Computed values

[DFT-PBEsol] InGa3PAs3 in Pm: volume = 23.3 Å³ per atom
[rev-vdW-DF2] PbZnO2 in R-3m, No. 166: volume = 16.1 Å³ per atom